CuMg2InS4 (I-42m) by DFT (r2SCAN) => Mg rms vibrational amplitude per axis at 0 K 5.9 pm, Mg rms vibrational amplitude per axis at room temperature 11.0 pm, S rms vibrational amplitude per axis at 0 K 5.3 pm, S rms vibrational amplitude per axis at room temperature 10.2 pm, Cu rms vibrational amplitude per axis at 0 K 5.7 pm, Cu rms vibrational amplitude per axis at room temperature 13.9 pm
alpha-SrSiO3 (No. 15) by DFT (r2SCAN) => O rms vibrational amplitude per axis at 0 K 5.9 pm, O rms vibrational amplitude per axis at room temperature 9.4 pm, Si rms vibrational amplitude per axis at 0 K 4.2 pm, Si rms vibrational amplitude per axis at room temperature 7.1 pm, Sr rms vibrational amplitude per axis at 0 K 4.0 pm, Sr rms vibrational amplitude per axis at room temperature 8.2 pm
monoclinic AgCd2GaSe2S2 (No. 8) by DFT (r2SCAN) => S rms vibrational amplitude per axis at 0 K 5.5 pm, S rms vibrational amplitude per axis at room temperature 13.4 pm, Ga rms vibrational amplitude per axis at 0 K 4.7 pm, Ga rms vibrational amplitude per axis at room temperature 12.1 pm, Se rms vibrational amplitude per axis at 0 K 4.7 pm, Se rms vibrational amplitude per axis at room temperature 14.2 pm
BeGeAs2 (I-42d) by DFT (r2SCAN) => Be rms vibrational amplitude per axis at 0 K 6.7 pm, Be rms vibrational amplitude per axis at room temperature 9.2 pm, Ge rms vibrational amplitude per axis at 0 K 3.9 pm, Ge rms vibrational amplitude per axis at room temperature 7.8 pm, As rms vibrational amplitude per axis at 0 K 3.9 pm, As rms vibrational amplitude per axis at room temperature 7.7 pm
rhombohedral BaTiO3 (No. 160) by DFT (r2SCAN) => O rms vibrational amplitude per axis at 0 K 5.6 pm, O rms vibrational amplitude per axis at room temperature 7.8 pm, Ti rms vibrational amplitude per axis at 0 K 3.8 pm, Ti rms vibrational amplitude per axis at room temperature 6.2 pm, Ba rms vibrational amplitude per axis at 0 K 3.4 pm, Ba rms vibrational amplitude per axis at room temperature 7.0 pm
rhombohedral ordered Ga0.5Al0.5Sb (No. 160) by DFT (r2SCAN) => Al rms vibrational amplitude per axis at 0 K 5.4 pm, Al rms vibrational amplitude per axis at room temperature 10.5 pm, Ga rms vibrational amplitude per axis at 0 K 4.5 pm, Ga rms vibrational amplitude per axis at room temperature 10.7 pm, Sb rms vibrational amplitude per axis at 0 K 3.9 pm, Sb rms vibrational amplitude per axis at room temperature 9.8 pm
Mg3ZnO4 (P4/mmm) by DFT (r2SCAN) => O rms vibrational amplitude per axis at 0 K 5.2 pm, O rms vibrational amplitude per axis at room temperature 6.6 pm, Mg rms vibrational amplitude per axis at 0 K 4.8 pm, Mg rms vibrational amplitude per axis at room temperature 6.5 pm, Zn rms vibrational amplitude per axis at 0 K 3.9 pm, Zn rms vibrational amplitude per axis at room temperature 6.6 pm
half-Heusler TiPtSn (No. 216) by DFT (r2SCAN) => Ti rms vibrational amplitude per axis at 0 K 4.1 pm, Ti rms vibrational amplitude per axis at room temperature 6.6 pm, Sn rms vibrational amplitude per axis at 0 K 3.3 pm, Sn rms vibrational amplitude per axis at room temperature 6.7 pm, Pt rms vibrational amplitude per axis at 0 K 2.9 pm, Pt rms vibrational amplitude per axis at room temperature 6.5 pm
Ba2(BO3)I (P-3m1) by DFT (r2SCAN) => Ba rms vibrational amplitude per axis at 0 K 3.9 pm, Ba rms vibrational amplitude per axis at room temperature 10.3 pm
rhombohedral LiSr3NbO6 (No. 167) by DFT (r2SCAN) => Li rms vibrational amplitude per axis at 0 K 11.9 pm, Li rms vibrational amplitude per axis at room temperature 22.5 pm, O rms vibrational amplitude per axis at 0 K 6.4 pm, O rms vibrational amplitude per axis at room temperature 10.5 pm, Sr rms vibrational amplitude per axis at 0 K 3.9 pm, Sr rms vibrational amplitude per axis at room temperature 8.0 pm
orthorhombic Ag2CdSiS4 (No. 31) by DFT (r2SCAN) => Cd rms vibrational amplitude per axis at 0 K 4.8 pm, Cd rms vibrational amplitude per axis at room temperature 14.2 pm
tetragonal PtS (No. 84) by DFT (r2SCAN) => S rms vibrational amplitude per axis at 0 K 4.1 pm, S rms vibrational amplitude per axis at room temperature 6.5 pm, Pt rms vibrational amplitude per axis at 0 K 2.8 pm, Pt rms vibrational amplitude per axis at room temperature 6.4 pm